DFT results

Task: estimate the HSE06 on r2SCAN geometries result for an O atom (neighbours Ga at 1.81 Å (which has 4 O), Zn at 1.95 Å (4 O), In at 2.12 Å (4 O); 4.93 Å from the defect) at an O vacancy holding one H (charge 0; as H on metal; the missing O was bonded to 1 In, 1 Ga and 1 Zn; nearest metals Zn at 1.8 Å, In at 2.4 Å, Ga at 2.8 Å, In at 3.2 Å and Zn at 3.4 Å) in low-density amorphous InGaZnO$_4$ (5.53 g/cm³) (remark: not checked against measurements; a learned potential made the glass; it may ionize in a larger cell; this form is never the stable one in HSE06).
Answer: isotropic ¹⁷O hyperfine coupling -99.0 MHz, principal ¹⁷O hyperfine value (smallest in size) -84.0 MHz, principal ¹⁷O hyperfine value (middle in size) -84.0 MHz and principal ¹⁷O hyperfine value (largest in size) -130 MHz

Task: estimate the HSE06 on r2SCAN geometries result for an O atom (neighbours Ga at 1.85 Å (which has 3 O), Ga at 1.92 Å (4 O), Ga at 1.94 Å (4 O); 2.56 Å from the defect) at an O vacancy (charge +1; the missing O was bonded to 1 Ga and 2 Zn; nearest metals Zn at 1.6 Å, Ga at 1.8 Å, Zn at 2.4 Å, Ga at 3.2 Å and Zn at 3.4 Å) in amorphous GaZnO_x (Ga/Zn = 1/2) (remark: not checked against measurements; a learned potential made the glass; this form is never the stable one in HSE06).
Answer: isotropic ¹⁷O hyperfine coupling -49.1 MHz, principal ¹⁷O hyperfine value (smallest in size) -38.2 MHz, principal ¹⁷O hyperfine value (middle in size) -38.6 MHz and principal ¹⁷O hyperfine value (largest in size) -70.4 MHz

Q: What does r²SCAN give for an O atom (neighbours Ga at 1.88 Å (which has 3 O), In at 2.10 Å (6 O), In at 2.24 Å (6 O); 3.44 Å from the defect) at an O vacancy (charge +1; the missing O was bonded to 1 In, 1 Ga and 1 Zn; nearest metals Ga at 1.9 Å, Zn at 2.0 Å, In at 2.9 Å, Ga at 3.1 Å and Ga at 3.2 Å) in a-InGaZnO (In:Ga:Zn = 1:2:1) (remark: not checked against measurements; a learned potential made the glass; this form is never the stable one in HSE06)?
A: The isotropic ¹⁷O hyperfine coupling is -52.5 MHz, the principal ¹⁷O hyperfine value (smallest in size) is -38.7 MHz, the principal ¹⁷O hyperfine value (middle in size) is -39.1 MHz and the principal ¹⁷O hyperfine value (largest in size) is -79.9 MHz.

Q: What does HSE06 on r2SCAN geometries give for an O atom (neighbours Ga at 1.83 Å (which has 3 O), Ga at 1.85 Å (4 O), Zn at 1.91 Å (4 O); 2.95 Å from the defect) at an O vacancy (charge +1; the missing O was bonded to 1 Ga and 2 Zn; nearest metals Ga at 1.8 Å, Zn at 2.1 Å, Zn at 2.2 Å, Ga at 2.9 Å and Ga at 3.3 Å) in amorphous GaZnO_x (Ga/Zn = 1/1) (remark: not checked against measurements; a learned potential made the glass; this form is never the stable one in HSE06)?
A: The isotropic ¹⁷O hyperfine coupling is -108 MHz, the principal ¹⁷O hyperfine value (smallest in size) is -98.0 MHz, the principal ¹⁷O hyperfine value (middle in size) is -99.0 MHz and the principal ¹⁷O hyperfine value (largest in size) is -128 MHz.

Task: estimate the LAK on r2SCAN geometries result for an O atom (neighbours Ga at 1.82 Å (which has 4 O), Ga at 1.90 Å (5 O), In at 2.40 Å (6 O), In at 2.45 Å (4 O); 2.19 Å from the defect) at an O vacancy (charge +1; the missing O was bonded to 2 In, 1 Ga and 1 Zn; nearest metals In at 1.7 Å, In at 1.9 Å, Ga at 2.2 Å, Zn at 3.0 Å and Ga at 3.4 Å) in amorphous In-Ga-Zn oxide (In:Ga:Zn = 3:1:2) (remark: not checked against measurements; a learned potential made the glass; it may ionize in a larger cell; this form is never the stable one in HSE06).
Answer: isotropic ¹⁷O hyperfine coupling -78.0 MHz, principal ¹⁷O hyperfine value (smallest in size) -64.0 MHz, principal ¹⁷O hyperfine value (middle in size) -65.0 MHz and principal ¹⁷O hyperfine value (largest in size) -105 MHz

Task: estimate the LAK on r2SCAN geometries result for an O atom (neighbours Ga at 1.89 Å (which has 4 O), Ga at 1.90 Å (5 O), In at 2.11 Å (5 O); 2.44 Å from the defect) at interstitial H (charge 0; as H on metal; nearest metals Ga at 2.1 Å, Ga at 2.5 Å, In at 2.5 Å, Ga at 2.6 Å and Ga at 3.1 Å) in amorphous InGaO_x (In/Ga = 1/2) (remark: a learned potential made the glass; this form is never the stable one in HSE06).
Answer: isotropic ¹⁷O hyperfine coupling -26.1 MHz, principal ¹⁷O hyperfine value (smallest in size) -13.8 MHz, principal ¹⁷O hyperfine value (middle in size) -14.5 MHz and principal ¹⁷O hyperfine value (largest in size) -49.9 MHz

Q: What does HSE06 on r2SCAN geometries give for an O atom (neighbours Ga at 1.86 Å (which has 4 O), Zn at 1.93 Å (4 O), In at 2.11 Å (4 O); 2.98 Å from the defect) at an O vacancy (charge +1; the missing O was bonded to 1 In and 2 Ga; nearest metals Ga at 1.8 Å, In at 1.9 Å, Ga at 2.8 Å, Ga at 3.2 Å and Ga at 3.6 Å) in amorphous In-Ga-Zn oxide (In:Ga:Zn = 2:3:1) (remark: not checked against measurements; a learned potential made the glass; this form is never the stable one in HSE06)?
A: The isotropic ¹⁷O hyperfine coupling is -48.7 MHz, the principal ¹⁷O hyperfine value (smallest in size) is -36.7 MHz, the principal ¹⁷O hyperfine value (middle in size) is -37.2 MHz and the principal ¹⁷O hyperfine value (largest in size) is -72.1 MHz.

Task: estimate the r²SCAN result for an O atom (neighbours Zn at 1.94 Å (which has 3 O), Zn at 1.94 Å (4 O), Zn at 2.01 Å (5 O), Zn at 2.18 Å (5 O); 2.71 Å from the defect) at an O vacancy holding two H (charge +1; as two H on metals; the missing O was bonded to 1 In and 3 Zn; nearest metals Zn at 1.9 Å, Zn at 2.1 Å, Zn at 2.2 Å, In at 2.4 Å and Zn at 3.0 Å) in amorphous In-Zn oxide (In:Zn = 1:3) (remark: a learned potential made the glass; the structure isn't a minimum in HSE06; this form is never the stable one in HSE06).
Answer: isotropic ¹⁷O hyperfine coupling -8.0 MHz, principal ¹⁷O hyperfine value (smallest in size) 4.1 MHz, principal ¹⁷O hyperfine value (middle in size) 4.4 MHz and principal ¹⁷O hyperfine value (largest in size) -32.4 MHz

Q: What does HSE06 on r2SCAN geometries give for an O atom (neighbours Ga at 1.80 Å (which has 4 O), Ga at 1.83 Å (3 O); 2.41 Å from the defect) at an O vacancy (charge +1; the missing O was bonded to 3 Ga; nearest metals Ga at 1.8 Å, Ga at 2.1 Å, Ga at 2.6 Å, Ga at 3.1 Å and Ga at 3.1 Å) in amorphous GaZnO_x (Ga/Zn = 5/1) (remark: not checked against measurements; a learned potential made the glass; this form is never the stable one in HSE06)?
A: The isotropic ¹⁷O hyperfine coupling is -67.0 MHz, the principal ¹⁷O hyperfine value (smallest in size) is -49.0 MHz, the principal ¹⁷O hyperfine value (middle in size) is -50.0 MHz and the principal ¹⁷O hyperfine value (largest in size) is -102 MHz.

Q: What does HSE06 on r2SCAN geometries give for an O atom (neighbours In at 2.07 Å (which has 4 O), Zn at 2.10 Å (5 O), In at 2.12 Å (5 O), In at 2.16 Å (5 O); 2.83 Å from the defect) with the most spin in its sphere at an O vacancy (charge +1; the missing O was bonded to 3 In; nearest metals In at 2.2 Å, In at 2.2 Å, In at 2.4 Å, Zn at 3.2 Å and Zn at 3.4 Å) in amorphous InZnO_x (In/Zn = 1/1) (remark: not checked against measurements; a learned potential made the glass; it may ionize in a larger cell; this form is never the stable one in HSE06)?
A: The isotropic ¹⁷O hyperfine coupling is -95.0 MHz, the principal ¹⁷O hyperfine value (smallest in size) is -78.0 MHz, the principal ¹⁷O hyperfine value (middle in size) is -79.0 MHz and the principal ¹⁷O hyperfine value (largest in size) is -128 MHz.

Q: What does r²SCAN give for an O atom (neighbours Zn at 1.99 Å (which has 4 O), Zn at 2.00 Å (4 O), In at 2.10 Å (4 O), In at 2.21 Å (4 O); 2.78 Å from the defect) at an O vacancy (charge +1; the missing O was bonded to 2 In and 1 Zn; nearest metals In at 2.0 Å, Zn at 2.1 Å, In at 2.2 Å, Ga at 3.5 Å and In at 3.5 Å) in a-InGaZnO (In:Ga:Zn = 4:2:3) (remark: not checked against measurements; a learned potential made the glass; it may ionize in a larger cell; this form is never the stable one in HSE06)?
A: The isotropic ¹⁷O hyperfine coupling is -141 MHz, the principal ¹⁷O hyperfine value (smallest in size) is -124 MHz, the principal ¹⁷O hyperfine value (middle in size) is -125 MHz and the principal ¹⁷O hyperfine value (largest in size) is -175 MHz.

Q: What does HSE06 on r2SCAN geometries give for an O atom (neighbours Ga at 1.89 Å (which has 5 O), Ga at 1.92 Å (3 O), Zn at 1.96 Å (4 O), Zn at 2.25 Å (5 O); 3.26 Å from the defect) at an O vacancy holding one H (charge 0; as H on metal; the missing O was bonded to 2 Ga and 1 Zn; nearest metals Ga at 1.7 Å, Ga at 1.8 Å, Zn at 2.0 Å, Ga at 3.5 Å and Zn at 3.6 Å) in amorphous In-Ga-Zn oxide (In:Ga:Zn = 1:3:2) (remark: not checked against measurements; a learned potential made the glass; this form is never the stable one in HSE06)?
A: The isotropic ¹⁷O hyperfine coupling is -38.1 MHz, the principal ¹⁷O hyperfine value (smallest in size) is -29.0 MHz, the principal ¹⁷O hyperfine value (middle in size) is -29.2 MHz and the principal ¹⁷O hyperfine value (largest in size) is -56.2 MHz.